First-principles data

According to GGA-PBEsol, Ir atom migration along the coincidence-matched Rh(111)/TiN(111) heterointerface with Ti-terminated TiN (coincidence-site match of 16:13 surface cells, θ = 13.9°, TiN strain -0.4%, -0.4%) (remark: the same calculation in r2SCAN missed its lab check; an idealized interface; metastable, as the host can rebuild around the defect) has an E(Ir_Rh + V_Rh pair) − E(most stable Ir state there) of 1.49 eV.